DFT results

Mg diffusion in bulk hcp Ru was studied in DFT-r2SCAN (remark: this method missed its lab check), where its migration barrier of the pair of substitutional Mg and a vacancy on Ru sites equals 2.34 eV.